First-principles data

PBEsol+D3(BJ) predicts that a sheet of LiBiCl2Br2 (Cmmm) (1 layer) has a calculated band gap of 3.00 eV.